DFT results

optB88-vdW//rev-vdW-DF2 predicts that splitting of chemisorbed HF into fluorine and hydrogen adatoms on Ru(0001) pre-covered by fluorine at 9.8 atoms/nm² (surface cell area 1.02 nm²) (remark: the same calculation in rev-vdW-DF2 missed its lab check on clean surfaces' barriers; an adsorbed state may be short-lived; the barrier may be too high, as the path starts above the reactants' lowest state; the layer rearranges into a higher form than its reference, and a lower one may exist) has an intrinsic activation energy of the surface step, from the adsorbed reactant of 1.62 eV.
rev-vdW-DF2 predicts that HCl* → Cl* + H* on N-precovered Mo(110) (8.0 N/nm²) (surface cell area 1.12 nm²) (remark: this method missed its lab check on clean surfaces' barriers; an adsorbed state may be short-lived) has an intrinsic activation energy of the surface step, from the adsorbed reactant of 0.57 eV.